r2SCAN+rVV10 run on K2Ge2Te3 (P213, No. 198) finished: atomic volume = 34 Å^3/atom
r2SCAN+rVV10 run on Bi2NiS5 (P21, No. 4) finished: heat of formation = -0.4 eV atom⁻¹
r2SCAN+U run on Mg2CoWO6 (C2/m, No. 12) finished: ρ = 5.64 g/cm^3, E_compound − E_competing phases = 152 meV per atom
r2SCAN+rVV10 run on ZnGaPO (P2) finished: ρ = 4.78 g/cm^3, E_compound − E_competing phases = 169 meV per atom, atomisation energy per atom = 3.72 eV atom⁻¹
r2SCAN+U+rVV10 run on CrVF8 (C2/m) finished: net magnetic moment μ = 0.0 μB per atom
r2SCAN+rVV10 run on La2CuMnO6 (P-1, No. 2) finished: maximum local magnetic moment = 2.56 μB, μ_0M_s = 0.00 T, energy advantage of parallel spin alignment over the best alternative arrangement = -8 meV per magnetic atom
the learned potential PET-MAD, at its own relaxed structure and not DFT's run on IrAsS5 (Pc, No. 7) finished: volume after relaxation with a machine learning potential = 21.50 Å^3/atom, MLIP formation energy (MLIP-relaxed structures) = -0.147 eV atom⁻¹, energy relative to competing phases from a machine-learning potential at its own optimized geometries = 152 meV per atom
r2SCAN run on Cs3Cu2Br9 (R-3c, No. 167) finished: heat of formation = -1.1 eV atom⁻¹
r2SCAN+rVV10 run on Nb2OTe2 (C2/m) (remark: the magnetic order is undecided) finished: maximum local magnetic moment = 0.11 μB, μ_0M_s = 0.00 T, spin polarization ratio at the Fermi energy (absolute value) = 8 %, energy advantage of parallel spin alignment over the best alternative arrangement = 3 meV per magnetic atom
r2SCAN+DMFT at 600 K with a fixed double counting, paramagnetic run on KNiCoSe2 (I-4m2, No. 119), double counting: fixed, bands: r2scan, kelvin: 600 finished: DMFT-calculated electronic gap of the paramagnet = 0.0 eV, largest screened local moment along one axis from paramagnetic DMFT = 1.20 μB
a learned potential, quasi-harmonic to first order, on a structure that the potential relaxed and DFT didn't run on orthorhombic BeSiN2 finished: orientationally averaged coefficient of linear thermal expansion α at 300 K from a machine-learned interatomic potential = 3.2 ppm/°C, average linear CTE (300–1000 K, MLIP) = 5.6 ppm/°C, thermodynamic Grüneisen parameter at 300 K computed with a machine-learned interatomic potential = 0.89, (∂P/∂T)_V at 300 K from a machine-learned interatomic potential = 2.23 MPa/K, linear thermal expansion coefficient along the a axis at 300 K from a machine-learning potential = 3.2 ppm/°C, αb (300 K, MLIP) = 3.5 ppm/°C
r2SCAN+rVV10 run on Ga3Bi5 (I4/mmm, No. 139) finished: ρ = 9.31 g/cm^3, E_compound − E_competing phases = 141 meV per atom, atomisation energy per atom = 2.59 eV atom⁻¹, total density of states (TDOS) at EF = 0.49 per eV per atom